DFT results

Within scalar-relativistic r2SCAN, a pair of neutral He and Pb atoms in vacuum (lowest electronic state found, unrestricted calculation) is found to have a ⟨S²⟩ at 1.4 Å of 2.01, a ⟨S²⟩ at 1.5 Å of 2.01, a ⟨S²⟩ at 1.6 Å of 2.01, a ⟨S²⟩ at 1.8 Å of 2.01, a ⟨S²⟩ at 2 Å of 2.01 and a ⟨S²⟩ at 2.2 Å of 2.01. a pair of neutral Al and Zr atoms in vacuum (lowest electronic state found, unrestricted calculation) was studied in scalar-relativistic r2SCAN, where its ⟨S²⟩ at 0.2 Å equals 3.75, its ⟨S²⟩ at 0.25 Å equals 0.75, its ⟨S²⟩ at 0.3 Å equals 0.75, its ⟨S²⟩ at 0.35 Å equals 0.75, its ⟨S²⟩ at 0.4 Å equals 0.75 and its ⟨S²⟩ at 0.45 Å equals 0.75.